Calculated properties

Bi2 In1 Sb1 Te6 (Cm) / PBE+D3(BJ) / average spacing between adjacent layers 9.976 Å
Ga2 S1 Se1 (C2/m) / PBE+D3(BJ) / average spacing between adjacent layers 7.889 Å